First-principles data

Ta₂Zr₂C₃Si (R3m) | DFT-PBE | average volume per atom: 13.6 A^3/atom
V₂WNb (Fm-3m) | DFT-PBEsol | average volume per atom: 14.6 A^3/atom